First-principles data

Within HSE06 on r2SCAN geometries, a Zn atom (bonded to 4 O and 1 H; to 5 O without the defect; 1.75 Å from the defect) at an O vacancy holding one H (charge -1; as H on metal; the missing O was bonded to 1 In, 1 Ga and 1 Zn; nearest metals In at 1.5 Å, Ga at 1.6 Å, Ga at 2.6 Å, Ga at 3.5 Å and Ga at 3.6 Å) in a-InGaZnO4 (remark: such values missed their lab check; a learned potential made the glass; the structure isn't a minimum in HSE06; metals trap two of the electrons, and in HSE06 such forms are almost never as stable as charge +1) is found to have a quadrupole coupling C_Q of ⁶⁷Zn of 7.3 MHz.